Calculated properties

DFT (PBEsol) predicts that ScInN2 [Pmm2] has an incompressibility of 194 GPa.
DFT (PBEsol) gives Nb2OC [#44] an incompressibility of 291 GPa.